Relaxed structures from a DFT study of Mg substituting for Rh at the Σ3 (111)[1-10] symmetric tilt grain boundary in CsCl-type RhAl

They can include metastable forms and reference structures, such as a clean host or a free molecule. Learned potentials proposed many of the starting structures, and made any amorphous part.

A periodic cell (Al64MgRh63), relaxed in r2SCAN:
128
Lattice="11.9142 0 0 0 11.9142 0 0 0 11.9142" pbc="T T T"
Rh 2.952 0.001 0.001
Rh 5.956 0 0.001
Rh 8.96 0 0
Mg 11.912 0 0.001
Rh 2.985 2.988 0
Rh 5.955 2.98 0
Rh 8.925 2.987 0
Rh 11.912 2.952 0
Rh 2.978 5.957 0.001
Rh 5.956 5.957 0.001
Rh 8.934 5.958 0
Rh 11.913 5.958 0
Rh 2.986 8.927 0.001
Rh 5.956 8.935 0.001
Rh 8.926 8.927 0.001
Rh -0.001 8.963 0.001
Al 1.532 1.533 1.534
Al 4.466 1.483 1.483
Al 7.445 1.483 1.483
Al 10.378 1.533 1.534
Al 1.481 4.468 1.483
Al 4.468 4.469 1.49
Al 7.444 4.469 1.49
Al 10.43 4.468 1.483
Al 1.481 7.447 1.483
Al 4.468 7.446 1.49
Al 7.444 7.445 1.49
Al 10.43 7.447 1.483
Al 1.532 10.382 1.534
Al 4.466 10.432 1.483
Al 7.445 10.432 1.483
Al 10.379 10.382 1.534
Rh 2.985 0 2.988
Rh 5.955 0 2.979
Rh 8.926 0 2.988
Rh 11.913 0 2.953
Rh 2.989 2.991 2.991
Rh 5.956 2.978 2.979
Rh 8.923 2.991 2.991
Rh 11.913 2.987 2.987
Rh 2.976 5.957 2.979
Rh 5.956 5.957 2.977
Rh 8.935 5.958 2.979
Rh 11.913 5.958 2.979
Rh 2.989 8.924 2.991
Rh 5.956 8.937 2.979
Rh 8.922 8.924 2.991
Rh 11.913 8.928 2.988
Al 1.481 1.483 4.468
Al 4.468 1.489 4.47
Al 7.443 1.489 4.47
Al 10.43 1.483 4.469
Al 1.488 4.469 4.47
Al 4.47 4.471 4.472
Al 7.441 4.471 4.472
Al 10.424 4.469 4.47
Al 1.488 7.446 4.47
Al 4.47 7.443 4.472
Al 7.441 7.443 4.472
Al 10.424 7.446 4.47
Al 1.481 10.432 4.468
Al 4.468 10.426 4.47
Al 7.443 10.426 4.47
Al 10.43 10.432 4.469
Rh 2.978 0 5.958
Rh 5.956 0 5.958
Rh 8.934 0 5.958
Rh 11.913 0 5.958
Rh 2.977 2.978 5.958
Rh 5.956 2.977 5.958
Rh 8.934 2.978 5.958
Rh 11.912 2.98 5.957
Rh 2.975 5.957 5.958
Rh 5.956 5.957 5.958
Rh 8.936 5.957 5.958
Rh 11.913 5.957 5.958
Rh 2.977 8.937 5.957
Rh 5.956 8.938 5.958
Rh 8.934 8.936 5.958
Rh 11.913 8.935 5.958
Al 1.481 1.483 7.446
Al 4.468 1.489 7.445
Al 7.444 1.489 7.445
Al 10.43 1.483 7.447
Al 1.488 4.469 7.445
Al 4.47 4.471 7.443
Al 7.441 4.471 7.443
Al 10.424 4.469 7.445
Al 1.488 7.446 7.445
Al 4.47 7.443 7.443
Al 7.441 7.443 7.443
Al 10.424 7.446 7.445
Al 1.481 10.432 7.447
Al 4.468 10.426 7.445
Al 7.443 10.426 7.445
Al 10.43 10.432 7.447
Rh 2.985 0.001 8.928
Rh 5.956 0 8.936
Rh 8.926 0 8.928
Rh 2.989 2.991 8.925
Rh 5.956 2.978 8.936
Rh 8.922 2.991 8.925
Rh 11.913 2.987 8.928
Rh 2.976 5.957 8.937
Rh 5.956 5.957 8.938
Rh 8.935 5.957 8.937
Rh 11.913 5.957 8.936
Rh 2.989 8.924 8.924
Rh 5.955 8.936 8.936
Rh 8.922 8.924 8.924
Rh 11.913 8.928 8.928
Rh 11.913 0 8.963
Al 1.532 1.533 10.381
Al 4.466 1.483 10.432
Al 7.445 1.483 10.432
Al 10.379 1.533 10.381
Al 1.481 4.468 10.432
Al 4.468 4.469 10.425
Al 7.444 4.469 10.425
Al 10.43 4.468 10.432
Al 1.481 7.447 10.432
Al 4.468 7.446 10.425
Al 7.444 7.445 10.425
Al 10.43 7.448 10.432
Al 1.533 10.382 10.381
Al 4.466 10.432 10.432
Al 7.445 10.432 10.432
Al 10.379 10.382 10.381

A periodic cell (Al56MgRh55), relaxed in r2SCAN with the first 20 atoms held:
112
Lattice="8.4246 0 0 4.2123 7.2959 0 0 0 24.8671" pbc="T T T"
Rh 2.106 1.216 0
Rh 6.318 1.216 0
Rh 4.212 4.864 0
Rh 8.425 4.864 0
Al 0 0 1.223
Al 4.212 0 1.223
Al 2.106 3.648 1.223
Al 6.318 3.648 1.223
Rh 4.212 2.432 1.934
Rh 8.425 2.432 1.934
Rh 6.318 6.08 1.934
Rh 10.531 6.08 1.934
Rh 4.212 2.432 22.933
Rh 8.425 2.432 22.933
Rh 6.318 6.08 22.933
Rh 10.531 6.08 22.933
Al 0 0 23.644
Al 4.212 0 23.644
Al 2.106 3.648 23.644
Al 6.318 3.648 23.644
Al 2.106 1.216 2.713
Al 6.318 1.217 2.706
Al 4.214 4.863 2.707
Al 8.423 4.863 2.706
Rh 0.001 -0.001 3.673
Rh 4.211 0 3.673
Rh 2.106 3.646 3.673
Rh 6.319 3.647 3.671
Al 4.211 2.43 4.479
Al 8.426 2.43 4.479
Al 6.319 6.08 4.479
Al 10.531 6.079 4.463
Rh 6.319 1.223 5.345
Rh 4.22 4.857 5.346
Rh 8.417 4.858 5.346
Rh 2.106 1.214 5.359
Al 2.106 3.644 6.207
Al 6.319 3.645 6.215
Al 4.214 7.294 6.208
Al 8.423 7.294 6.207
Rh 10.531 6.077 7.019
Rh 4.204 2.423 7.074
Rh 8.433 2.423 7.074
Rh 6.319 6.086 7.075
Al 6.319 1.218 7.926
Al 4.217 4.857 7.926
Al 8.42 4.857 7.926
Al 2.106 1.212 8.015
Rh 2.106 3.647 8.741
Rh 6.319 3.644 8.743
Rh 4.21 7.29 8.743
Rh 8.427 7.29 8.742
Al 10.531 6.074 9.61
Al 4.154 2.393 9.731
Al 8.484 2.393 9.731
Al 6.319 6.141 9.729
Rh 6.319 1.233 10.461
Rh 4.233 4.846 10.463
Rh 8.405 4.847 10.463
Al 6.318 3.642 11.196
Al 10.531 3.821 11.178
Al 8.581 7.201 11.178
Al 12.481 7.2 11.179
Mg 2.106 1.21 11.76
Rh 4.27 2.461 12.459
Rh 8.366 2.462 12.46
Rh 6.319 6.009 12.459
Rh 10.531 6.074 12.453
Al 2.106 3.639 13.645
Al 4.215 7.29 13.645
Al 8.422 7.29 13.645
Al 6.319 3.641 13.68
Rh 2.106 1.21 14.4
Rh 6.319 1.211 14.383
Rh 4.215 4.856 14.383
Rh 8.422 4.856 14.384
Al 4.217 2.428 15.167
Al 8.42 2.428 15.167
Al 6.318 6.069 15.167
Al 10.531 6.073 15.158
Rh 2.106 3.636 16.113
Rh 6.319 3.643 16.131
Rh 4.217 7.293 16.113
Rh 8.42 7.293 16.113
Al 6.318 1.208 16.924
Al 4.21 4.86 16.924
Al 8.427 4.86 16.924
Al 2.106 1.211 16.952
Rh 4.214 2.428 17.802
Rh 8.422 2.429 17.802
Rh 6.319 6.073 17.802
Rh 10.531 6.075 17.797
Al 2.106 3.645 18.656
Al 6.319 3.644 18.665
Al 4.211 7.292 18.656
Al 8.426 7.292 18.656
Rh 2.106 1.214 19.518
Rh 6.319 1.212 19.513
Rh 4.211 4.862 19.513
Rh 8.426 4.862 19.513
Al 4.213 2.43 20.395
Al 8.424 2.43 20.395
Al 6.319 6.078 20.394
Al 10.531 6.078 20.394
Rh 2.106 3.647 21.192
Rh 6.318 3.647 21.194
Rh 4.212 7.295 21.192
Rh 8.425 7.295 21.192
Al 2.106 1.216 22.164
Al 6.319 1.215 22.161
Al 4.212 4.864 22.16
Al 8.425 4.864 22.161

A periodic cell (Al56MgRh55), relaxed in r2SCAN with the first 20 atoms held:
112
Lattice="8.4246 0 0 4.2123 7.2959 0 0 0 24.8671" pbc="T T T"
Rh 2.106 1.216 0
Rh 6.318 1.216 0
Rh 4.212 4.864 0
Rh 8.425 4.864 0
Al 0 0 1.223
Al 4.212 0 1.223
Al 2.106 3.648 1.223
Al 6.318 3.648 1.223
Rh 4.212 2.432 1.934
Rh 8.425 2.432 1.934
Rh 6.318 6.08 1.934
Rh 10.531 6.08 1.934
Rh 4.212 2.432 22.933
Rh 8.425 2.432 22.933
Rh 6.318 6.08 22.933
Rh 10.531 6.08 22.933
Al 0 0 23.644
Al 4.212 0 23.644
Al 2.106 3.648 23.644
Al 6.318 3.648 23.644
Al 2.106 1.215 2.703
Al 6.319 1.215 2.703
Al 4.212 4.864 2.703
Al 8.424 4.864 2.697
Rh 2.106 3.647 3.67
Rh 6.319 3.647 3.67
Rh 4.212 7.295 3.671
Rh 8.424 7.294 3.67
Al 4.212 2.43 4.459
Al 8.424 2.428 4.468
Al 6.317 6.079 4.468
Al 10.532 6.079 4.468
Rh 2.105 1.213 5.348
Rh 6.319 1.213 5.347
Rh 4.212 4.862 5.347
Rh 8.424 4.861 5.337
Al 2.105 3.645 6.197
Al 6.319 3.645 6.197
Al 4.212 7.292 6.202
Al 8.424 7.292 6.197
Rh 4.212 2.428 7.036
Rh 8.424 2.428 7.059
Rh 6.318 6.075 7.06
Rh 10.531 6.076 7.06
Al 2.104 1.21 7.94
Al 6.32 1.21 7.94
Al 4.212 4.862 7.941
Al 8.424 4.859 7.891
Rh 4.212 0.003 8.73
Rh 2.112 3.639 8.731
Rh 6.312 3.639 8.731
Rh 4.212 7.292 8.742
Al 4.212 2.427 9.603
Al 8.424 2.39 9.694
Al 6.286 6.092 9.693
Al 10.563 6.092 9.693
Rh 8.424 4.858 10.378
Rh 2.152 1.236 10.511
Rh 6.272 1.236 10.511
Rh 4.212 4.805 10.512
Al 6.433 3.708 11.174
Al 10.415 3.708 11.173
Al 8.424 7.157 11.173
Al 4.212 7.29 11.199
Mg 4.212 2.429 12.434
Rh 8.425 2.459 12.434
Rh 6.346 6.061 12.434
Rh 10.503 6.061 12.433
Al 6.434 3.708 13.694
Al 10.416 3.709 13.694
Al 8.425 7.157 13.694
Al 4.213 7.29 13.668
Rh 2.153 1.236 14.356
Rh 6.272 1.236 14.357
Rh 4.213 4.805 14.355
Rh 8.425 4.859 14.489
Al 8.425 2.39 15.173
Al 6.286 6.093 15.174
Al 10.563 6.092 15.174
Al 4.213 2.427 15.264
Rh 4.213 0.003 16.137
Rh 2.113 3.639 16.136
Rh 6.312 3.639 16.136
Rh 4.213 7.292 16.125
Al 2.105 1.21 16.927
Al 6.32 1.21 16.927
Al 4.213 4.862 16.926
Al 8.425 4.859 16.976
Rh 4.212 2.428 17.831
Rh 8.425 2.428 17.808
Rh 6.318 6.076 17.808
Rh 10.531 6.076 17.807
Al 2.106 3.645 18.669
Al 6.319 3.645 18.67
Al 4.212 7.293 18.665
Al 8.425 7.292 18.67
Rh 2.106 1.213 19.52
Rh 6.319 1.213 19.52
Rh 4.212 4.862 19.52
Rh 8.425 4.861 19.53
Al 4.212 2.43 20.408
Al 8.425 2.428 20.399
Al 6.317 6.079 20.399
Al 10.532 6.079 20.399
Rh 2.106 3.647 21.197
Rh 6.319 3.647 21.197
Rh 4.212 7.295 21.196
Rh 8.425 7.294 21.197
Al 2.106 1.215 22.164
Al 6.319 1.215 22.165
Al 4.212 4.864 22.164
Al 8.425 4.864 22.17

A slab (Al56MgRh55), relaxed in r2SCAN with the first 20 atoms held:
112
Lattice="8.4246 0 0 4.2123 7.2959 0 0 0 36.31" pbc="T T F"
Rh 4.208 2.438 16.63
Rh 8.42 2.438 16.63
Rh 6.314 6.086 16.63
Rh 10.526 6.086 16.63
Al 4.208 0.006 17.323
Al 8.421 0.006 17.323
Al 6.314 3.654 17.323
Al 10.527 3.654 17.323
Rh 2.102 1.222 18.542
Rh 6.314 1.222 18.542
Rh 4.208 4.87 18.542
Rh 8.42 4.87 18.542
Al 4.208 0.006 19.759
Al 8.421 0.006 19.759
Al 6.314 3.654 19.759
Al 10.527 3.654 19.759
Rh 4.208 2.438 20.448
Rh 8.42 2.438 20.448
Rh 6.314 6.086 20.448
Rh 10.526 6.086 20.448
Mg 4.207 2.436 6.173
Rh 8.42 2.422 6.498
Rh 6.301 6.091 6.499
Rh 10.538 6.092 6.499
Al 8.42 0.004 7.096
Al 6.439 3.724 7.201
Al 10.4 3.724 7.201
Al 8.42 7.155 7.201
Rh 2.184 1.268 8.015
Rh 6.231 1.268 8.015
Rh 4.207 4.772 8.011
Rh 8.42 4.868 8.149
Al 8.42 2.405 8.886
Al 6.286 6.099 8.886
Al 10.553 6.099 8.886
Al 4.207 2.436 8.953
Rh 4.207 0.01 9.801
Rh 8.42 0.004 9.778
Rh 6.309 3.65 9.802
Rh 10.53 3.65 9.802
Al 2.103 1.221 10.574
Al 6.312 1.221 10.574
Al 4.207 4.866 10.573
Al 8.42 4.868 10.623
Rh 4.207 2.437 11.519
Rh 8.42 2.435 11.493
Rh 6.312 6.086 11.492
Rh 10.528 6.086 11.492
Al 4.207 0.005 12.324
Al 8.42 0.005 12.317
Al 6.314 3.652 12.325
Al 10.526 3.652 12.325
Rh 2.099 1.22 13.195
Rh 6.316 1.22 13.195
Rh 4.208 4.872 13.194
Rh 8.42 4.87 13.206
Al 4.208 2.437 14.083
Al 8.42 2.434 14.075
Al 6.311 6.086 14.075
Al 10.528 6.086 14.075
Rh 4.208 0.005 14.876
Rh 8.42 0.005 14.876
Rh 6.314 3.653 14.876
Rh 10.526 3.653 14.876
Al 2.101 1.221 15.835
Al 6.315 1.221 15.835
Al 4.208 4.87 15.834
Al 8.42 4.87 15.841
Al 2.102 1.222 21.247
Al 6.314 1.222 21.247
Al 4.208 4.87 21.247
Al 8.42 4.87 21.248
Rh 4.208 0.005 22.202
Rh 8.42 0.005 22.202
Rh 6.314 3.653 22.202
Rh 10.526 3.653 22.202
Al 4.208 2.437 23.013
Al 8.42 2.437 23.013
Al 6.314 6.085 23.013
Al 10.526 6.085 23.013
Rh 2.102 1.221 23.877
Rh 6.314 1.221 23.877
Rh 4.208 4.869 23.877
Rh 8.42 4.869 23.877
Al 4.208 0.005 24.753
Al 8.42 0.005 24.753
Al 6.314 3.653 24.753
Al 10.526 3.653 24.753
Rh 4.208 2.438 25.588
Rh 8.42 2.438 25.588
Rh 6.314 6.085 25.588
Rh 10.526 6.085 25.588
Al 2.102 1.222 26.475
Al 6.314 1.222 26.475
Al 4.208 4.87 26.475
Al 8.42 4.87 26.475
Rh 4.208 0.006 27.259
Rh 8.42 0.006 27.259
Rh 6.314 3.654 27.259
Rh 10.526 3.654 27.259
Al 4.208 2.438 28.316
Al 8.42 2.438 28.316
Al 6.314 6.086 28.316
Al 10.526 6.086 28.316
Rh 2.102 1.223 28.96
Rh 6.314 1.223 28.96
Rh 4.208 4.871 28.96
Rh 8.42 4.871 28.96
Al 4.208 0.006 29.818
Al 8.42 0.006 29.818
Al 6.314 3.654 29.818
Al 10.526 3.654 29.818

A slab (Al56MgRh55), relaxed in r2SCAN with the first 20 atoms held:
112
Lattice="8.4246 0 0 4.2123 7.2959 0 0 0 36.31" pbc="T T F"
Rh 4.208 2.438 16.63
Rh 8.42 2.438 16.63
Rh 6.314 6.086 16.63
Rh 10.526 6.086 16.63
Al 4.208 0.006 17.323
Al 8.421 0.006 17.323
Al 6.314 3.654 17.323
Al 10.527 3.654 17.323
Rh 2.102 1.222 18.542
Rh 6.314 1.222 18.542
Rh 4.208 4.87 18.542
Rh 8.42 4.87 18.542
Al 4.208 0.006 19.759
Al 8.421 0.006 19.759
Al 6.314 3.654 19.759
Al 10.527 3.654 19.759
Rh 4.208 2.438 20.448
Rh 8.42 2.438 20.448
Rh 6.314 6.086 20.448
Rh 10.526 6.086 20.448
Mg 4.206 4.867 5.571
Rh 4.207 2.44 6.5
Rh 8.418 2.435 6.502
Rh 6.31 6.08 6.501
Rh 10.528 6.08 6.501
Al 4.207 0.003 7.171
Al 8.419 0.028 7.174
Al 6.335 3.636 7.176
Al 10.502 3.636 7.176
Rh 2.113 1.21 8.083
Rh 6.3 1.21 8.083
Rh 8.419 4.882 8.084
Al 8.419 2.434 8.903
Al 4.207 2.507 8.886
Al 6.247 6.044 8.886
Al 10.591 6.044 8.886
Rh 4.207 0.003 9.793
Rh 8.419 0.013 9.81
Rh 6.321 3.645 9.809
Rh 10.517 3.645 9.809
Al 4.207 4.867 10.535
Al 2.106 1.215 10.596
Al 6.308 1.215 10.596
Al 8.419 4.872 10.596
Rh 4.207 2.446 11.49
Rh 8.419 2.436 11.537
Rh 6.304 6.078 11.49
Rh 10.534 6.078 11.49
Al 4.207 0.003 12.312
Al 8.419 0.005 12.326
Al 6.314 3.651 12.327
Al 10.524 3.65 12.327
Rh 2.11 1.214 13.202
Rh 6.304 1.214 13.202
Rh 4.207 4.868 13.197
Rh 8.419 4.879 13.202
Al 4.207 2.437 14.072
Al 8.42 2.436 14.081
Al 6.313 6.083 14.072
Al 10.526 6.083 14.072
Rh 4.207 0.005 14.879
Rh 8.42 0.005 14.877
Rh 6.314 3.652 14.877
Rh 10.525 3.652 14.877
Al 2.103 1.221 15.835
Al 6.313 1.22 15.835
Al 4.208 4.869 15.831
Al 8.42 4.871 15.836
Al 2.102 1.222 21.247
Al 6.314 1.222 21.247
Al 4.208 4.87 21.247
Al 8.42 4.87 21.247
Rh 4.208 0.005 22.202
Rh 8.42 0.005 22.202
Rh 6.314 3.653 22.202
Rh 10.526 3.653 22.202
Al 4.208 2.437 23.013
Al 8.42 2.437 23.013
Al 6.314 6.085 23.013
Al 10.526 6.085 23.013
Rh 2.102 1.221 23.877
Rh 6.314 1.221 23.877
Rh 4.208 4.869 23.877
Rh 8.42 4.869 23.877
Al 4.208 0.005 24.753
Al 8.42 0.005 24.753
Al 6.314 3.653 24.753
Al 10.526 3.653 24.753
Rh 4.208 2.437 25.588
Rh 8.42 2.437 25.588
Rh 6.314 6.085 25.588
Rh 10.526 6.085 25.588
Al 2.101 1.221 26.475
Al 6.314 1.221 26.475
Al 4.208 4.869 26.475
Al 8.42 4.869 26.475
Rh 4.208 0.006 27.26
Rh 8.42 0.006 27.26
Rh 6.314 3.654 27.259
Rh 10.526 3.654 27.26
Al 4.208 2.438 28.316
Al 8.42 2.438 28.316
Al 6.314 6.085 28.316
Al 10.526 6.085 28.316
Rh 2.102 1.222 28.96
Rh 6.314 1.222 28.96
Rh 4.208 4.87 28.96
Rh 8.42 4.87 28.96
Al 4.208 0.005 29.818
Al 8.42 0.005 29.818
Al 6.314 3.653 29.818
Al 10.526 3.653 29.818

A slab (Al56MgRh55), relaxed in r2SCAN with the first 20 atoms held:
112
Lattice="8.4246 0 0 4.2123 7.2959 0 0 0 36.31" pbc="T T F"
Rh 4.208 2.438 16.63
Rh 8.42 2.438 16.63
Rh 6.314 6.086 16.63
Rh 10.526 6.086 16.63
Al 4.208 0.006 17.323
Al 8.421 0.006 17.323
Al 6.314 3.654 17.323
Al 10.527 3.654 17.323
Rh 2.102 1.222 18.542
Rh 6.314 1.222 18.542
Rh 4.208 4.87 18.542
Rh 8.42 4.87 18.542
Al 4.208 0.006 19.759
Al 8.421 0.006 19.759
Al 6.314 3.654 19.759
Al 10.527 3.654 19.759
Rh 4.208 2.438 20.448
Rh 8.42 2.438 20.448
Rh 6.314 6.086 20.448
Rh 10.526 6.086 20.448
Mg 2.102 1.224 5.42
Rh 4.196 2.431 6.492
Rh 8.432 2.432 6.492
Rh 6.314 6.102 6.49
Rh 10.526 6.088 6.489
Al 6.314 3.655 7.127
Al 10.526 3.682 7.126
Al 8.443 7.289 7.127
Al 12.61 7.289 7.127
Rh 2.102 1.223 8.119
Rh 6.314 1.234 8.081
Rh 4.218 4.864 8.081
Rh 8.41 4.864 8.081
Al 4.208 2.438 8.903
Al 8.42 2.438 8.904
Al 6.314 6.085 8.902
Al 10.526 6.086 8.882
Rh 4.205 0.008 9.792
Rh 8.423 0.008 9.792
Rh 6.314 3.654 9.801
Rh 10.526 3.651 9.793
Al 2.102 1.222 10.619
Al 6.314 1.221 10.588
Al 4.207 4.87 10.588
Al 8.421 4.87 10.588
Rh 4.209 2.439 11.504
Rh 8.419 2.439 11.504
Rh 6.314 6.085 11.504
Rh 10.526 6.086 11.494
Al 4.209 0.005 12.319
Al 8.419 0.005 12.319
Al 6.314 3.654 12.321
Al 10.526 3.655 12.319
Rh 2.102 1.222 13.207
Rh 6.314 1.221 13.2
Rh 4.207 4.871 13.2
Rh 8.421 4.871 13.2
Al 4.208 2.438 14.077
Al 8.419 2.438 14.077
Al 6.314 6.085 14.077
Al 10.526 6.086 14.074
Rh 4.208 0.006 14.877
Rh 8.42 0.005 14.877
Rh 6.314 3.654 14.877
Rh 10.526 3.654 14.877
Al 2.102 1.222 15.838
Al 6.314 1.222 15.835
Al 4.207 4.87 15.834
Al 8.421 4.87 15.834
Al 2.102 1.222 21.245
Al 6.314 1.224 21.238
Al 4.21 4.869 21.237
Al 8.418 4.869 21.237
Rh 4.206 0.006 22.209
Rh 8.422 0.006 22.209
Rh 6.314 3.653 22.204
Rh 10.526 3.651 22.209
Al 4.206 2.436 23.007
Al 8.421 2.436 23.007
Al 6.314 6.087 23.007
Al 10.526 6.085 22.969
Rh 2.102 1.221 23.896
Rh 6.314 1.229 23.882
Rh 4.215 4.863 23.882
Rh 8.413 4.863 23.882
Al 6.314 3.652 24.75
Al 0.005 0.009 24.761
Al 4.198 0.009 24.761
Al 10.526 3.642 24.761
Rh 10.526 6.084 25.518
Rh 4.197 2.428 25.61
Rh 8.431 2.428 25.61
Rh 6.314 6.096 25.609
Al 6.314 1.226 26.458
Al 4.213 4.863 26.457
Al 8.414 4.863 26.457
Al 2.101 1.22 26.56
Rh 0.017 0.015 27.32
Rh 4.186 0.015 27.32
Rh 2.101 3.626 27.318
Rh 6.314 3.651 27.27
Al 10.526 6.081 27.967
Al 4.178 2.418 28.254
Al 8.45 2.418 28.254
Al 6.314 6.113 28.251
Rh 6.314 1.248 28.989
Rh 4.232 4.853 28.989
Rh 8.395 4.853 28.989
Al 6.314 3.647 29.796
Al 10.526 4.179 29.873
Al 8.879 7.034 29.872
Al 12.172 7.034 29.872
